derived from HSE06 and from r2SCAN's bands fitted to HSE06's (with spin-orbit coupling) predicts that GaAlS2 in P3m1 (temperature: 300, bands: hse06, carriers: holes, doping: 19) has a theoretical band gap including spin-orbit coupling of 2.14 eV. derived from HSE06 and from r2SCAN's bands fitted to HSE06's (with spin-orbit coupling) predicts that AgLuSe2 in P212121 (temperature: 300, bands: hse06, carriers: electrons, doping: 19) has a theoretical band gap including spin-orbit coupling of 2.01 eV. derived from HSE06 and from r2SCAN's bands fitted to HSE06's (with spin-orbit coupling) gives CaHgO2 in R-3m (temperature: 300, bands: hse06, carriers: holes, doping: 19) a theoretical band gap including spin-orbit coupling of 3.79 eV. derived from HSE06 and from r2SCAN's bands with HSE06's correction to the gap (with spin-orbit coupling) gives HI2Sc in R3m (temperature: 300, carriers: holes, doping: 19) a theoretical band gap including spin-orbit coupling of 2.69 eV.